Computed values

- monoclinic Au3AgSn3 (Cm), biaxial ε∥ = +0.5%, (100) plane: SevenNet-l3i5 (machine-learned potential) energy relative to the unstrained cell 0.132 meV/atom, mean in-plane stress, positive in tension 0.194 GPa
- NiTaNb2W4 (C2/m), -3% biaxial strain in the (001) plane: PET-OMAD-S (machine-learned potential) energy relative to the unstrained cell 32.40 meV/atom, mean in-plane stress, positive in tension -11.26 GPa
- tetragonal Ni3Ga (I4/mmm), ε = +1.5% along [110], all other strain components zero: PET-MAD-S 1.6 (machine-learned potential) energy relative to the unstrained cell 2.176 meV/atom, uniaxial stress, positive in tension 4.161 GPa
- trigonal Y9Al3SO2 (P-3m1), under uniaxial strain of +1.5% in the [0001] direction: PET-OMat-S (machine-learned potential) energy relative to the unstrained cell 1.413 meV/atom, uniaxial stress, positive in tension 1.306 GPa
- tetragonal FeCo3Al2 (P4/mmm), under uniaxial strain of +1% in the [001] direction: MACE-MPA-0 (machine-learned potential) energy relative to the unstrained cell 0.667 meV/atom, uniaxial stress, positive in tension 1.824 GPa
- tetragonal strontium tungstate, +4.5% shear, axes [001] and [100]: vdW-DF energy relative to the unstrained cell 3.197 meV/atom, shear stress 1.440 GPa
- trigonal In3AlNAs3 (P3m1), ε_biax = +2.4% in the (0001) plane, all other strains zero: GGA-PBEsol energy relative to the unstrained cell 12.34 meV/atom, mean in-plane stress, positive in tension 3.342 GPa
- AgInTe2 (I-42d), +1% biaxial strain in the (100) plane, other dimensions held: GGA-PBEsol energy relative to the unstrained cell 1.880 meV/atom, mean in-plane stress, positive in tension 0.903 GPa
- Al2NP (R3m), +1.6% biaxial strain in the (10-10) plane: PET-MAD-S 1.6+D3(BJ) (machine-learned potential) energy relative to the unstrained cell 6.375 meV/atom, mean in-plane stress, positive in tension 4.210 GPa
- trigonal InCuTiCl6 (P312), biaxial ε∥ = -1.5%, (0001) plane: GGA-PBEsol energy relative to the unstrained cell 1.383 meV/atom, mean in-plane stress, positive in tension -0.555 GPa
- cubic NaSrHfNbO6 (F-43m), biaxial ε∥ = +3%, (001) plane: LAK energy relative to the unstrained cell 28.33 meV/atom, mean in-plane stress, positive in tension 10.74 GPa
- φ-AgIn2 (I4/mcm), +1.5% uniaxial strain along [110]: HSEsol (remark: doubtful: the k-mesh, or the interpolation on it, may be too coarse) energy relative to the unstrained cell -0.125 meV/atom, uniaxial stress, positive in tension -0.057 GPa
- rhombohedral NdMgPO (R-3m), ε_biax = +1.6% in the (11-20) plane, all other strains zero: PET-OMat-S (machine-learned potential) energy relative to the unstrained cell 5.718 meV/atom, mean in-plane stress, positive in tension 2.881 GPa
- L12 VPd3, ε = +4.5% along [001], all other strain components zero: PET-OMat-S (machine-learned potential) energy relative to the unstrained cell 21.30 meV/atom, uniaxial stress, positive in tension 9.920 GPa
- CdPb4S5 (I4/mmm), -2% uniaxial strain along [100]: GGA-PBEsol energy relative to the unstrained cell 2.035 meV/atom, uniaxial stress, positive in tension -1.270 GPa
- GaAl3N2P2 (P3m1), -1.5% biaxial strain in the (11-20) plane: r2SCAN meta-GGA energy relative to the unstrained cell 5.436 meV/atom, mean in-plane stress, positive in tension -3.791 GPa
- monoclinic BaSr3Pt4Te4 (C2/m), ε = +1% along [010], all other strain components zero: MACE-MPA-0 (machine-learned potential) energy relative to the unstrained cell 0.876 meV/atom, uniaxial stress, positive in tension 0.995 GPa
- cubic Pb2AlNbO6 (Fm-3m), under uniaxial strain of +2.4% in the [110] direction: SevenNet-0+D3(BJ) (machine-learned potential) energy relative to the unstrained cell 4.584 meV/atom, uniaxial stress, positive in tension 4.964 GPa
- rhombohedral Sn2Ge3SSe4 (R3m), biaxial ε∥ = -1.2%, (10-10) plane: MACE-MPA-0 (machine-learned potential) energy relative to the unstrained cell 0.850 meV/atom, mean in-plane stress, positive in tension -0.467 GPa
- orthorhombic InGa3P2Sb2 (Cmm2), ε = +3% along [100], all other strain components zero: N12 energy relative to the unstrained cell 7.024 meV/atom, uniaxial stress, positive in tension 3.066 GPa
- orthorhombic ZrTa4Mo (Amm2), biaxial ε∥ = -1.5%, (010) plane: CHGNet 0.3.0 (machine-learned potential) energy relative to the unstrained cell 2.939 meV/atom, mean in-plane stress, positive in tension -1.733 GPa
- cubic SrPbGe2O6 (Fm-3m), under uniaxial strain of +1.5% in the [111] direction: vdW-DF3-opt2 energy relative to the unstrained cell 2.517 meV/atom, uniaxial stress, positive in tension 4.885 GPa
- trigonal Mg3Pd4Ga2 (P-3m1), biaxial ε∥ = +2.4%, (0001) plane: r²SCAN+SOC (remark: doubtful) energy relative to the unstrained cell 12.23 meV/atom
- tetragonal Ge3SnSe2Te2 (P4mm), under uniaxial strain of +1.6% in the [110] direction: GGA-PBEsol energy relative to the unstrained cell 2.894 meV/atom, uniaxial stress, positive in tension 2.312 GPa